Calculated properties

Calculations on an O atom (in C6H15O3Si; bonded to C and Si, and to Hf of the surface; O-C 1.45 Å, O-Si 1.63 Å, O-surface Hf 2.68 Å) of reacted Si(OEt)4 (split into C6H15O3Si (on Hf and O) and C2H5O (on Hf)) on clean monoclinic HfO2(001) slab (coverage 0.95 per nm²) with r2SCAN+rVV10 (remark: the surface is metastable, as it has a lower form; other products may be lower) yield a height above the adsorbate-free surface's top heavy atom of 1.3 Å.

With r2SCAN+rVV10, we obtain for an F atom (in F4W; bonded to W, and to Zr of the surface; F-W 2.18 Å, F-surface Zr 2.10 Å) of the adsorbed product of the step WF5* → WF4* + F* (earlier: WF6 dissociates at its bond to F) on bare monoclinic ZrO2(-111) (coverage 0.75 per nm²) (remark: the product may have lower forms) a height above the adsorbate-free surface's top heavy atom of 1.0 Å.

With r2SCAN+rVV10, we obtain for a C atom (bonded to 2 F and C; C-F 1.30 Å, C-C 1.33 Å) of intact adsorbed hexafluorobutadiene on amorphous Al2O3 with 7.2 F atoms/nm² (coverage 0.90 per nm²) (remark: one small patch, and a learned potential made the glass; the surface is metastable, as it has a lower form) a height above the adsorbate-free surface's top heavy atom of 1.6 Å.